Calculations on TiIr (P4/mmm) with AM05 yield an electronic density of states near the Fermi level (within about 0.2 eV) of 0.990 states/eV per atom and an average Fermi velocity of 4.224 10⁵ m/s.